We ran r2SCAN+rVV10 on amorphous Si56Mg39Ti5 oxide (remark: a learned potential made the glass; this method failed its lab check; its conductivities tend to be low) and found that its Allen-Feldman thermal conductivity (100 K) is 0.489 W/(m K), its Allen-Feldman thermal conductivity (150 K) is 0.711 W/(m K), its Allen-Feldman thermal conductivity (200 K) is 0.864 W/(m K), its Allen-Feldman thermal conductivity (250 K) is 0.972 W/(m K), its Allen-Feldman thermal conductivity (400 K) is 1.15 W/(m K) and its Allen-Feldman thermal conductivity (500 K) is 1.21 W/(m K). We ran r2SCAN+rVV10 on amorphous Ti79Pb21 oxide (remark: a learned potential made the glass) and found that its Cahill-Pohl minimum thermal conductivity at 300 K is 0.94 W/(m K), its Cahill-Pohl minimum thermal conductivity at high temperature is 1.1 W/(m K), its longitudinal speed of sound is 5.09 km/s and its transverse speed of sound is 2.62 km/s. When non-crystalline Si:H (19 at.% H, ρ = 2.246 g/cm³) is calculated with r2SCAN+rVV10 (remark: a learned potential made the glass), the harmonic heat capacity (100 K) is 0.306 J/(g K), the harmonic heat capacity (150 K) is 0.475 J/(g K), the harmonic heat capacity (200 K) is 0.610 J/(g K), the harmonic heat capacity (250 K) is 0.710 J/(g K), the harmonic heat capacity (300 K) is 0.781 J/(g K) and the harmonic heat capacity (400 K) is 0.870 J/(g K). We ran r2SCAN+rVV10 on non-crystalline Al-Sr-O (cation ratio Al:Sr = 60:40) (remark: a learned potential made the glass) and found that its harmonic heat capacity (100 K) is 0.242 J/(g K), its harmonic heat capacity (150 K) is 0.355 J/(g K), its harmonic heat capacity (200 K) is 0.445 J/(g K), its harmonic heat capacity (250 K) is 0.516 J/(g K), its harmonic heat capacity (300 K) is 0.571 J/(g K) and its harmonic heat capacity (400 K) is 0.645 J/(g K). When amorphous Ge13P10S40Te37 is calculated with r2SCAN+rVV10 (remark: a learned potential made the glass; the alloy has partly unmixed), the density is 3.95 g/cm³. When non-crystalline (Ge0.61Ti0.39)O2 is calculated with r2SCAN+rVV10 (remark: a learned potential made the glass), the mean Born charge (Ge) is 3.70 e, the mean Born charge (O) is -1.98 e and the mean Born charge (Ti) is 4.45 e. We ran r2SCAN+rVV10 on amorphous Zn55In16Sn15Si14 oxide (remark: a learned potential made the glass) and found that its electronic dielectric constant is 3.82 and its static dielectric constant is 12.5. We ran r2SCAN+rVV10 on non-crystalline Si-Al-Ba-O (cation ratio Si:Al:Ba = 59:24:17) (remark: a learned potential made the glass; this method failed its lab check; its conductivities tend to be low) and found that its Allen-Feldman thermal conductivity (600 K) is 0.902 W/(m K). When non-crystalline Hf-La-Zr-O (cation ratio Hf:La:Zr = 36:34:30) is calculated with r2SCAN with HSE06's shift (remark: a learned potential made the glass), the calculated Tauc gap is 5.313 eV and the refractive index at 633 nm is 2.110. We ran r2SCAN on amorphous Zr73Co27 (remark: a learned potential made the glass) and found that its harmonic heat capacity (100 K) is 0.216 J/(g K), its harmonic heat capacity (150 K) is 0.257 J/(g K), its harmonic heat capacity (200 K) is 0.275 J/(g K), its harmonic heat capacity (250 K) is 0.284 J/(g K), its harmonic heat capacity (300 K) is 0.289 J/(g K) and its harmonic heat capacity (400 K) is 0.294 J/(g K). We ran r2SCAN+rVV10 on non-crystalline Zn-Ga-Si-Sn-O (cation ratio Zn:Ga:Si:Sn = 40:24:21:15) (remark: a learned potential made the glass) and found that its density is 4.838 g/cm³, its Young's modulus is 88.729 GPa, its mean coordination of the cations is 4.480, its mean bond length is 1.913 Å and its formation energy is -2.035 eV/atom. When non-crystalline Al-doped SiO2 (10 cation % Al) is calculated with r2SCAN+rVV10 (remark: a learned potential made the glass), the mean Born charge (Al) is 2.59 e, the mean Born charge (O) is -1.60 e and the mean Born charge (Si) is 3.19 e. When non-crystalline Al21.3B21.3O44.2N13.2 is calculated with r2SCAN with HSE06's shift (remark: a learned potential made the glass), the calculated Tauc gap is 5.633 eV and the refractive index at 633 nm is 1.688. When non-crystalline Sn-Al-In-O (cation ratio Sn:Al:In = 71:15:14) is calculated with r2SCAN (remark: a learned potential made the glass), the static dielectric constant is 14.140. We ran HSE06 on a missing oxygen atom in non-crystalline Ta2O5 (average over sites, Fermi level at the valence band maximum, referenced to the O2 molecule) (remark: this method failed its lab check; a learned potential made the glass) and found that its formation energy (charge +2) is -3.55 eV, its formation energy (charge +1) is 0.81 eV, its formation energy (charge 0) is 5.03 eV, its formation energy (charge -1) is 9.68 eV and its formation energy (charge -2) is 14.35 eV. We ran r2SCAN+rVV10 on non-crystalline arsenic-tellurium-selenium (39 at.% As, 13 at.% Te and 48 at.% Se) (remark: a learned potential made the glass) and found that its density is 4.661 g/cm³, its Young's modulus is 15.755 GPa, its mean coordination is 2.403, its mean bond length is 2.479 Å and its formation energy is -0.003 eV/atom.